Calculated properties

crystal & symmetry & functional & volume [Å³ per atom] \\
\hline
LaLuSe₃ & Cmcm & rev-vdW-DF2 & 26 \\